## AlBAsSb in R3m, rhombohedral
PET-OMAD-S (machine-learned potential) results
compression modulus: 60 GPa

## CdZn6S7 in R3m, rhombohedral
HSE06 results
calculated band gap: 2.76 eV

## Mg2PdAg in Fm-3m, cubic
PBEsol results
volume: 16.6 Å³/atom

## ZrSiC2 in R3m
WC results
volume: 13.3 Å³/atom

## K2TlAsCl6 in R3, rhombohedral, +0.8% biaxial strain in the (11-20) plane
MACE-MPA-0 (machine-learned potential) results
volume: 33.5 Å³/atom

## CuNbVO6 in P1, triclinic
PBEsol+U results
remark: doubtful
average electron effective mass: 3.80 m0

## PdSe2 in P21/c, +2% biaxial strain in the (001) plane
rVV10 results
energy relative to the unstrained structure: 3.481 meV atom⁻¹
mean in-plane stress σ∥ (positive = tensile): 1.277 GPa

## HfZrHgIn in I4/mmm, tetragonal, at 15 GPa
rMS-RPBEl results
volume: 19.0 Å³/atom

## TlCdFI2 in P21/m, monoclinic
rVV10 results
compression modulus: 17 GPa

## WSTe in Cm, monoclinic
rVV10 results
volume: 22.4 Å³/atom

## CuAu-ordered AlGaN2 in P-4m2, 1 + 1 superlattice
PBEsol results
average κL at room temperature: 135.7 W/m·K
κL perpendicular to c at room temperature: 150.7 W/m·K
mean κ_lat of the monoisotopic crystal at room temperature: 144.9 W/m·K

## Zr3S2Se4 in R3, rhombohedral, -2% uniaxial strain along [0001]
HSE06+D3 results
calculated lowest direct band-gap energy E_dir: 1.919 eV
energy relative to the unstrained structure: 0.907 meV atom⁻¹
uniaxial tensile stress (negative in compression): -0.535 GPa

## ZrPtNiGa in P-6m2, hexagonal
PBEsol results
elastic stiffness c33: 302.7 GPa
elastic stiffness c44: 58.92 GPa
Poisson's ratio from the Hill-averaged bulk and shear moduli: 0.341
longitudinal wave velocity of the polycrystalline aggregate: 4.906 km s⁻¹
vt (polycrystal): 2.409 km s⁻¹
elastic Debye temperature θD: 322.0 K

## AuGaSeS in C2, monoclinic
r2SCAN results
ε∞ (isotropic average): 6.576
long-wavelength refractive index n∞ averaged over polarisation directions: 2.564

## NaLuRuH6 in F-43m, cubic, +2.25% shear strain between [110] and [001]
PBEsol results
energy relative to the unstrained structure: 0.725 meV atom⁻¹
shearing stress: 1.163 GPa

## HfTiNbPd in P4mm
SOGGA11 results
formation energy from the elements: -0.35 eV/atom

## CaPdCuP2 in I-4m2, tetragonal
PBEsol results
mean density of states in a window of roughly ±0.2 eV centred on EF: 0.213 states/eV per atom
Hill shear modulus: 55.66 GPa
Young's modulus (Voigt–Reuss–Hill average): 144.0 GPa
elastic stiffness c11: 190.6 GPa
elastic stiffness c12: 54.80 GPa
elastic stiffness c13: 89.76 GPa

## Sc2CdO4 in R3m, rhombohedral
MACE-MPA-0 (machine-learned potential) results
Hill shear modulus: 37.56 GPa
Young's modulus (Voigt–Reuss–Hill average): 103.1 GPa
elastic stiffness c11: 203.6 GPa
elastic stiffness c12: 126.0 GPa
elastic stiffness c13: 86.18 GPa
elastic stiffness c33: 205.9 GPa

## Ag4Al4S5O3 in P1
HSE06 results
calculated band gap: 1.96 eV

## La3Tl3S3Te2Se in Cm, monoclinic
PBEsol results
ε∞ (isotropic average): 8.466
long-wavelength refractive index n∞ averaged over polarisation directions: 2.909

## MgCdZnO3 in P21/m
r2SCAN results
remark: without LO-TO splitting
highest phonon wavenumber at q = 0 (without LO–TO splitting): 553 cm-1

## MgCdO2 in R3m
PBEsol+D3(BJ) results
volume: 13.7 Å³/atom

## HgZnSeTe in R3m, rhombohedral
Stillinger-Weber (force field) results
remark: without LO-TO splitting
highest phonon wavenumber at q = 0 (without LO–TO splitting): 306 cm-1

## L12 TiNi3 in Pm-3m
SevenNet-0 (machine-learned potential) results
compression modulus: 202 GPa

## In3Al4As7 in R3m, rhombohedral
HSE06 results
a: 4.144 Å
length of lattice vector c: 71.18 Å
theoretical density: 4.597 g/cm³
mean nearest-neighbor separation: 2.494 Å

## Ba2SSe in R-3m, rhombohedral
PBEsol results
lowest optical phonon frequency at Γ (imaginary shown as negative): 73.54 cm-1
average κL at room temperature: 4.378 W/m·K
κL perpendicular to c at room temperature: 4.282 W/m·K
lattice thermal conductivity parallel to c (300 K): 4.571 W/m·K
mean κ_lat of the monoisotopic crystal at room temperature: 4.423 W/m·K

## CdZn3S3Te in Cm, monoclinic
WC results
average electron effective mass: 0.12 m0

## magnesium hexafluorosilicate in R-3, rhombohedral
HSE03 results
average electron effective mass: 0.57 m0

## Ni3Sb in P63/mmc, hexagonal
HSE06 results
formation energy from the elements: -0.15 eV/atom
expt.: Ni3Sb (δ, Pmmn): formation enthalpy = -75.3 kJ/mol

## Cd3HgS2Te2 in R3m
PET-OMAD-S (machine-learned potential) results
compression modulus: 47 GPa

## monocalcium aluminate in P21/m, monoclinic, +1.6% biaxial strain in the (001) plane
HSE06 results
first-shell O bond distance (max.): 1.990 Å
out-of-plane strain normal to (001): -0.734 %

## LaNi2In in R-3m
vdW-DF-C09 results
formation energy from the elements: -0.26 eV/atom